First-principles data

Compound & Case & Theory & Remark & Work of cleaving inside the Cu, leaving its interfacial layer attached [J/m²] \\
\hline
coincidence interface of Cu(111) with Ru(0001) & 13:12 lattice match, 16.1° rotation, strains of -2.7% and -2.7% in Ru & RPBE & not checked against measurements; an idealized interface & 2.30 \\